Simulation summary

At the SevenNet-0 (machine-learned potential) level, a sheet of HfTaSe2Te2 (+4% uniaxial strain along a shortest lattice vector) shows a strain energy per atom of 5.515 meV/atom and a σ<sub>2D</sub> (uniaxial, tensile positive) of 1.087 N/m.